DFT results

At the r2SCAN on r2SCAN+rVV10 geometries level, a surface O atom (bonded to 3 Hf, and to Hf of the adsorbate; 1.4 Å below the adsorbate-free surface's top heavy atom) beside the adsorbed product of the step O-H* + O-Hf(NEt2)3* → (O)2Hf(NEt2)2* + HNEt2 (earlier: Hf(NEt2)4 binds at O-H and loses NEt2 as HNEt2) on monoclinic HfO₂(1̄11) hydroxylated to 2.3 bridged and 2.3 terminal OH groups/nm² (adsorbate coverage of 0.76 per nm²) (remark: the product may have lower forms) shows a Bader charge of O (ground state) of -1.34 e and a Bader charge of O (with the core hole, counting its charge) of -0.82 e.